Simulation summary

We ran DFT-PBEsol on Hg5SnSe4Te2 (Pmm2) and found that its formation enthalpy is 0.0 eV atom⁻¹.